regular Si-Si bond with added H and NH2 near the interface of nitrided SiO2 on Si(001), 1.2 Å on the silicon side of interface no. 1
functional: HISS
remark: one site in one model; a lower structure may be missing; not checked against measurements
E_pass with H2 and N2 molecules, EF at midgap of Si, negative means exothermic: -1.10 eV
passivation reaction energy (negative if exothermic) from NH3 (Fermi level at mid-gap of Si): 0.12 eV